HSEsol predicts that MnTe (manganese(II) telluride) in Cmc21, No. 36 (uniaxial strain ε = +1.5% along [010]) has a net magnetic moment of 0.00 μB per atom.
DFT (PBE) gives As3 Co1 Ge3 in P21, No. 4 a net magnetic moment of 0.00 μB per atom.